Simulation summary

1. orthorhombic NbV2As3 (space group Pmc2_1, no. 26): r2SCAN highest spin moment in any atom-centred sphere 1.49 Bohr magnetons, mean spin-splitting energy over the uppermost 1 eV of the occupied bands 0.023 eV, mean spin splitting ⟨ΔE_s⟩ of the empty bands (lowest 1 eV) 0.037 eV, maximum current spin polarization 9 %, altermagnetic stabilisation energy, min E_other − min E_AM 10 meV per magnetic atom
2. monoclinic Sc8MnZn2 (space group C2/m, no. 12): r2SCAN highest spin moment in any atom-centred sphere 3.57 Bohr magnetons
3. orthorhombic La3AlSi2 (space group Pnma, no. 62): r2SCAN highest spin moment in any atom-centred sphere 0.18 Bohr magnetons, mean spin-splitting energy over the uppermost 1 eV of the occupied bands 0.016 eV, mean spin splitting ⟨ΔE_s⟩ of the empty bands (lowest 1 eV) 0.023 eV, maximum current spin polarization 9 %, altermagnetic stabilisation energy, min E_other − min E_AM 1.0 meV per magnetic atom
4. orthorhombic Ce2Pd3Si3 (space group Pmmn, no. 59): r2SCAN highest spin moment in any atom-centred sphere 0.93 Bohr magnetons
5. Sr6Co(CN2)2N3 (space group P21212): r2SCAN highest spin moment in any atom-centred sphere 1.59 Bohr magnetons, altermagnetic stabilisation energy, min E_other − min E_AM -8.3 meV per magnetic atom
6. tetragonal Ti2CrFeIr2Al2 (space group P-4m2, no. 115): r2SCAN highest spin moment in any atom-centred sphere 2.84 Bohr magnetons
7. monoclinic Li4Co3Sn3Sb2O16 (space group Cm, no. 8): r2SCAN+U highest spin moment in any atom-centred sphere 2.58 Bohr magnetons
8. orthorhombic Y3IrO7 (space group Cmcm, no. 63): r2SCAN highest spin moment in any atom-centred sphere 0.86 Bohr magnetons, altermagnetic stabilisation energy, min E_other − min E_AM -4.0 meV per magnetic atom
9. Ba2Ti6O13 (space group C2/m): r2SCAN+U highest spin moment in any atom-centred sphere 0.48 Bohr magnetons
10. monoclinic Rb2CmTe3O12 (space group C2/m, no. 12): r2SCAN highest spin moment in any atom-centred sphere 5.58 Bohr magnetons
11. Sc5CoAu4 (space group P4/mmm): r2SCAN highest spin moment in any atom-centred sphere 1.53 Bohr magnetons
12. monoclinic NaAcCoO4 (space group P2_1/m, no. 11): r2SCAN+U highest spin moment in any atom-centred sphere 2.95 Bohr magnetons